crystal; space group; system; method; result
diamond-cubic germanium; -; F_i-C_Ge pair, at the measured lattice, charge +1; r2SCAN meta-GGA; "Bader charge of Ge (one atom 1.3 Å from the defect's centre) 0.77 e; Bader charge of Ge (mean over 2 atoms 2.5 Å from the defect's centre) 0.34 e; Bader charge of Ge (one atom 3.3 Å from the defect's centre, the lower in value of 2 sorts there) 0.32 e; Bader charge of Ge (one atom 3.3 Å from the defect's centre, the higher in value of 2 sorts there) 0.38 e; Bader charge of Ge (mean over 2 atoms 3.4 Å from the defect's centre) -0.02 e; Bader charge of Ge (mean over 2 atoms 3.5 Å from the defect's centre) 0.01 e"
α-quartz germanium dioxide; P3_121, #152; point defect Mg_Ge, charge -2, atom: Ge with 4 O at 1.69 to 1.79 Å, 3.2 Å from the defect; r2SCAN meta-GGA; "Bader charge of Ge (ground state) 2.46 e; change in the Bader charge of Ge (from the perfect crystal) -0.06 e"